MoO2I2 (C2/c) (pressure: 4 GPa) was studied in OFR2, where its density of states within about 0.2 eV of the Fermi level equals 0.136 states/eV per atom.
Tl2SbBi (I-42d) was studied in TASK, where its density of states within about 0.2 eV of the Fermi level equals 0.108 states/eV per atom.
Within TPSS, W3Al5 (Pmmm) is found to have a density of states within about 0.2 eV of the Fermi level of 0.487 states/eV per atom.
Ti2Au2NiCuZn2 (P-4m2) was studied in LDA, where its density of states within about 0.2 eV of the Fermi level equals 0.673 states/eV per atom.
ZnTiPt6 (P4/mmm) was studied in r2SCAN-L, where its density of states within about 0.2 eV of the Fermi level equals 0.682 states/eV per atom.
Within r²SCAN, VGeW (I4mm) is found to have a density of states within about 0.2 eV of the Fermi level of 0.923 states/eV per atom and a mean Fermi velocity of 3.662 10⁵ m/s.
HfTi2WN4 (Pmm2) was studied in MS-B86bl, where its density of states within about 0.2 eV of the Fermi level equals 0.398 states/eV per atom.
SrMgCu2 (R3m) (fixed SrMgZn2 cell) was studied in r2SCAN+D3(BJ), where its density of states within about 0.2 eV of the Fermi level equals 0.482 states/eV per atom and its mean Fermi velocity equals 6.420 10⁵ m/s.
Within r²SCAN, HfZr2Pt3Ga3 (Amm2) is found to have a density of states within about 0.2 eV of the Fermi level of 0.222 states/eV per atom.
Within r²SCAN, AgCuZn2 (P4/mmm) is found to have a density of states within about 0.2 eV of the Fermi level of 0.234 states/eV per atom, a mean Fermi velocity of 12.56 10⁵ m/s, a Drude plasma energy (mean over directions) of 9.107 eV, a Drude plasma energy (in the basal plane) of 9.316 eV, a Drude plasma energy (along c) of 8.675 eV and a resistivity times mean free path, ρλ (mean over directions) of 8.209 10⁻¹⁶ Ω m².
LuScCS (R3m) was studied in r²SCAN, where its density of states within about 0.2 eV of the Fermi level equals 0.031 states/eV per atom.
Within TM, Y2Pt3PdZn2 (P3m1) is found to have a density of states within about 0.2 eV of the Fermi level of 0.407 states/eV per atom.